First-principles data

- PtPdAgIn (Cmm2): PBEsol+DMFT largest long-lived d-shell local moment in the paramagnetic state 0.008 μB, max. d-shell μ_inst 0.628 μB, quasiparticle mass renormalization 1.006
- tetragonal ZrTaNb2N4 (P4mm): PBEsol+DMFT largest long-lived d-shell local moment in the paramagnetic state 0.107 μB, max. d-shell μ_inst 1.595 μB